PBEsol gives a Sc substitutional on Pb in potassium plumbate (K₂PbO₃) (No. 36) (1/6 substitution) a total spin moment per cell of 1 μB and a highest spin magnetic moment among all atomic sites of 0.321 μB. r2SCAN gives an In substitutional on Si (site 1 of 5) in VCo₂NiSi₅ (No. 156) (1/20 substitution) a mean density of states in a window of roughly ±0.4 eV centred on EF of 0.296 states/eV per atom. LDA gives VMn5Ga4 (P4/mmm) a magnetic moment of 0.8 μ_B/atom. LDA gives Sr₃Sn₂O₇ (No. 63) (remark: doubtful: it includes the strain energy of another functional's geometry) a formation energy of -2.7 eV atom⁻¹. r2SCAN gives Ba₃Zn₄Ga₂ (No. 12) a formation energy of -0.3 eV atom⁻¹. PBEsol gives La3Pt2NiIn3 (P-62m) an elastic modulus C33 of 110.9 GPa, an elastic modulus C44 of 47.59 GPa, a ν_VRH of 0.366, a longitudinal wave velocity of the polycrystalline aggregate of 3.588 km s⁻¹, a vt (polycrystal) of 1.648 km s⁻¹ and an elastic Debye temperature θD of 195.4 K. r2SCAN gives a neutral O self-interstitial in RaMn₂O₃ (No. 12) (36-atom simulation cell) a total spin moment per cell of 0.000 μB and a highest spin magnetic moment among all atomic sites of 4.171 μB. HSE06 gives Ta substituting for Ge (site 2 of 2) in Ge3N4 (P31c) (1 in 12) a calculated max. energy gap near EF of 3.639 eV and a calculated HOMO-LUMO gap of 0.000 eV. r2SCAN+D4 gives Cs₂K₄IBr₅ (No. 65) a V/N of 43 Å³ per atom. PET-OMAD-S (machine-learned potential) gives HfTi₂Ge₂ (No. 127) a Voigt–Reuss–Hill shear modulus of 82.21 GPa, a Hill Young's modulus EH of 202.9 GPa, an elastic modulus C11 of 260.4 GPa, an elastic modulus C12 of 69.31 GPa, an elastic modulus C13 of 76.36 GPa and an elastic modulus C33 of 190.0 GPa. HISS gives the (001) surface of Ta5Sb4 (I4/m) (7.0 Å film) a workfunction of 4.6 eV. PBEsol+DMFT predicts that the (10-11) facet of MgNi₄P₂ (No. 166) (9.7 Å thick film) has a calculated E_gap of 0.0 eV. MACE-MPA-0 (machine-learned potential) predicts that Cu₁₀Zn₈InSn (No. 139) (remark: doubtful: the cell and its end members may not have kept one structure) has a formation energy referenced to the P4/mmm phases of Cu₅Zn₄In and Cu₅Zn₄Sn of 0.143 meV atom⁻¹. WC gives the (010) facet of Nb₂Sn₃ (No. 64) (10.1 Å thick film) a mean density of states in a window of roughly ±0.2 eV centred on EF of 0.577 states/eV per atom. evGW0@r2SCAN predicts that a freestanding sheet of tellurium trioxide (TeO₃) (No. 12) (thickness 1 layer) has a calculated Eg^dir of 7.291 eV. HSE06 gives a neutral vacant Sb site in Ti₄AuSbN₂ (No. 187) (32-atom simulation cell) a mean density of states in a window of roughly ±0.4 eV centred on EF of 0.468 states/eV per atom.